{"compound": "BaMgAsF", "space_group": "P4/nmm", "system": "V(Mg) center, under the most favorable growth conditions for the defect", "method": "r2SCAN with HSE06 band edges", "remark": "further charges may be stable", "formation energy with Fermi level in mid gap [eV]": 1.19}
{"compound": "ternary skutterudite Ge3Ir2S3", "space_group": "R-3", "method": "r2SCAN with HSE06 band edges", "p type limit above valence band [eV]": -1.10, "n type limit below conduction band [eV]": 0.52}
{"compound": "B1 BaS", "expt.": "band gap = 3.81 eV (NaCl structure, 2 K, indirect, X-Gamma)", "method": "r2SCAN+rVV10", "calculated band gap [eV]": 2.50}
{"compound": "IrGe", "space_group": "Pnma", "system": "(101) surface, ending in Ge over Ir2Ge", "method": "r2SCAN meta-GGA", "surface energy [J/m2]": 1.76}